Formula, Symmetry, Case, Theory, Result
clinocervantite (SbO2), -, "S replacing O (SO), Wyckoff position 8f (0.19, 0.45, 0.68), at the chemical potential limit most favorable to the defect", r2SCAN with HSE06 band edges, formation energy with Fermi level at valence band top (charge -2) 8.50 eV
ScTi5N4(11-2) slab, C2/m, "top layer ScTi5N4, then ScTi5N4", r2SCAN meta-GGA, work function 3.25 eV